First-principles data

According to PBEsol, a single Rh atom adsorbed at an A-type, square-microfaceted step of Pt(111) (remark: the same calculation in r2SCAN+rVV10 missed its lab check on metal adatoms; functionals disagree on its spin) has an adsorption energy at the step foot, relative to the free atom (negative = bound) of -5.927 eV. At the PBEsol level, a single Zn adatom at an A step (with a square microfacet) of Al(111) (remark: the same calculation in r2SCAN+rVV10 missed its lab check on metal adatoms) shows an adsorption energy at the step foot, relative to the free atom (negative = bound) of -1.607 eV.